{"formula": "amorphous InGaZnO4 generated with a cooling rate of 3 K/ps", "case": "O atom (bonded to 1 In, 1 Ga and 2 Zn; 3.20 Å from the defect) at interstitial H (charge -1; as a hydroxyl; nearest metals Zn at 2.3 Å, Zn at 2.6 Å, Zn at 2.6 Å, In at 2.7 Å and Zn at 2.9 Å)", "xc": "DFT-r2SCAN", "remark": "not checked against measurements; a learned potential made the glass; metals trap two of the electrons, and in HSE06 such forms are almost never as stable as charge +1; includes a lasting rearrangement of the glass; without the cell's charged background, about 0.2 eV higher per unit of positive charge; with the core hole its sign may differ", "initial-state O 1s core-level binding energy shift relative to the O average in the defect-free film [eV]": 0.32, "initial-state chemical shift of the O 1s XPS binding energy from the same atom's defect-free value [eV]": 0.30}